underdense amorphous InGaZnO4 of density 4.75 g/cm³, O atom (bonded to 1 In, 1 Ga and 1 Zn; 3.89 Å from the defect) at interstitial H (charge +1; as a hydroxyl; nearest metals Zn at 2.3 Å, Zn at 2.4 Å, In at 2.6 Å, Zn at 2.7 Å and Ga at 2.9 Å) / r²SCAN (remark: not checked against measurements; a learned potential made the glass; without the cell's charged background, about 0.2 eV higher per unit of positive charge; with the core hole its sign may differ) / O 1s binding energy shift without final-state effects, relative to the O average in the defect-free film: -0.37 eV / O 1s binding energy shift in the initial-state approximation, relative to the same atom without the defect: 0.18 eV